Computed values

According to r²SCANh, hashemite (barium chromate(VI)) has a C33 of 108 GPa, a C44 of 1.9 GPa and a C66 of 18.7 GPa.